Computed values

GaNb2C MAX phase (space group P6_3/mmc, #194), (11-20) slab, film thickness 6.2 Å
functional: HSE06
remark: doubtful: it includes the strain energy of another functional's geometry
surface energy: 2.63 J/m2

IrSnSe (space group P21/c), (010) surface, 9.5 Å film
functional: optB86b-vdW
work function: 4.66 eV